{"compound": "In2Ga2STe3", "space_group": "Pm", "method": "r²SCAN+D3(BJ)", "remark": "doubtful", "mean electron effective mass [electron masses]": 0.22}
{"compound": "NaHSe", "space_group": "R3̄m, rhombohedral", "method": "mTASK", "mean electron effective mass [electron masses]": 0.86}
{"compound": "Cs₃KPt₂H₄", "space_group": "P4̄m2, tetragonal", "method": "r2SCAN", "mean electron effective mass [electron masses]": 0.75}
{"compound": "BaScSiF", "space_group": "P4/nmm, tetragonal", "method": "BLYP", "mean electron effective mass [electron masses]": 2.38}
{"compound": "CdHg₂S₃", "space_group": "Imm2, orthorhombic", "method": "r2SCAN", "mean electron effective mass [electron masses]": 0.04}
{"compound": "SrCaMgSe₃", "space_group": "C2/c, monoclinic", "method": "r2SCAN", "remark": "doubtful", "mean electron effective mass [electron masses]": 0.41}
{"compound": "Sc₃In₂N₅", "space_group": "R3̄m, rhombohedral", "method": "BLYP", "mean electron effective mass [electron masses]": 0.63}
{"compound": "AuCd₂AlS₄", "space_group": "I4̄2m, tetragonal", "method": "AM05", "mean electron effective mass [electron masses]": 0.13}
{"compound": "LaNbS₄", "space_group": "I4₁/a, tetragonal", "method": "TM", "remark": "doubtful", "mean electron effective mass [electron masses]": 1.90}
{"compound": "Ag₂ZnGeS₃Te", "space_group": "Cm, monoclinic", "method": "HSE06", "mean electron effective mass [electron masses]": 0.17}
{"compound": "LaYCu₂O₄", "space_group": "P3̄m1, trigonal", "system": "SL with (m, n) = (1, 1)", "method": "r2SCAN", "mean electron effective mass [electron masses]": 0.87}
{"compound": "Cs₂RbRhCl₆", "space_group": "Fm3̄m, cubic", "method": "TASK", "mean electron effective mass [electron masses]": 1.30}